Compound	Case	Functional	Remark	Fermi-level-referenced N 1s binding energy (calibrated with one measured line) [eV]	N 1s BE shift vs. the mean BE inside the defect-free electrode [eV]
orthorhombic Hf0.5Zr0.5O2 between TiN(111) electrodes with 5.6 more O per nm²	added N atom (bonded to 3 Ti at 2.08 to 2.26 Å and 2 Hf at 2.09 to 2.25 Å; 1.5 Å outside the electrode's outer plane that the polarization points towards) at N on O's site (1.5 Å outside the electrode's outer plane that the polarization points towards) in a stack	r2SCAN ΔSCF	atoms' shifts narrowly missed their lab check; one small model of the interface; the oxide has a head-to-head domain wall	397.24	0.27